PBEsol0+SOC predicts that monoclinic Al₃GaSnSb₂Te [Cm] has an energy of mixing from Ga4SnSb2Te and Al4SnSb2Te in the I-42m structure of 1.170 meV/atom.